First-principles data

[Stillinger-Weber (force field)] cubic Cd₃HgTe₄ [#215]: polycrystalline P-wave velocity = 3.235 km/s, polycrystalline shear wave velocity = 1.696 km/s, Debye temperature from elastic constants = 174.5 K
[GFN1-xTB (tight binding)] trigonal InGaN₂ [#156], biaxially strained by -1% in the (0001) plane: E_strained − E_unstrained = 1.468 meV per atom, mean in-plane stress (negative in compression) = -1.633 GPa
[DFT (r2SCAN)] hexagonal In₂GaAlO₆ [#187], under 8 GPa: atomic volume = 10.8 Å3/atom
[DFT-LDA] W3VS8 [Pmm2] (remark: doubtful: it includes the strain energy of another functional's geometry): enthalpy of formation = -1.13 eV/atom